DFT results

Tl4SiS4 (space group Cc, no. 9) / r2SCAN+rVV10 / root-mean-square displacement of Tl along one axis at 298 K: 0.190 angstrom / root-mean-square displacement of Si along one axis at 298 K: 0.138 angstrom / root-mean-square displacement of S along one axis at 298 K: 0.167 angstrom
RhLaTeO6 (space group P-31c, no. 163), 300 K / r2SCAN / frequency below which phonons contribute 50% of κ_L: 74 1/cm / frequency below which phonons contribute 90% of κ_L: 254 1/cm
TiMgKCl6 (space group C2/c, no. 15), 300 K / r2SCAN+U+rVV10 / median free path of the heat carriers: 5.6 nm / median speed of heat-carrying phonons: 2.0 km s⁻¹ / median τ of heat-carrying phonons: 2.9 ps
HgMgSeS (space group R3m, no. 160) / r2SCAN / Tr(ε_∞)/3: 6.60 / mean static relative permittivity ε_s: 12.3 / mean energy ⟨ħω⟩ of the polar phonon modes: 23 meV / mean phonon energy: 21 meV
NpBa3F10 (space group Cmcm, no. 63) / r2SCAN / Np atomic magnetic moment μ(Np): 2.58 μ_B
CoZr6As2 (space group P-62m, no. 189) / r2SCAN / temperature coefficient of resistance (TCR) at 300 K: 0.36 % per K / 77 K resistivity: 10 μΩ cm / resistivity of a 8 nm nanowire along the most favorable of the three axes at 300 K: 36 μΩ cm / 300 K current-weighted mean free path of conduction electrons: 2.9 nm / Drude relaxation time at 300 K: 7.5 fs / electronic thermal conductivity from the Wiedemann–Franz law at 300 K: 12 W/mK
PtPd2MgO6 (space group Cmmm, no. 65) / r2SCAN / root-mean-square displacement of Mg along one axis at 0 K: 0.058 angstrom / root-mean-square displacement of Pd along one axis at 0 K: 0.028 angstrom / root-mean-square displacement of Pt along one axis at 0 K: 0.026 angstrom / root-mean-square displacement of O along one axis at 0 K: 0.050 angstrom
Hf5S8 (space group R-3m) / r2SCAN / dω/dP of the highest-frequency phonon: 7.8 cm-1/GPa / Grüneisen parameter of the highest-frequency mode: 1.59 / lowest mode Grüneisen parameter γ_i, excluding modes below 50 cm-1: 0.42 / incompressibility: 81 GPa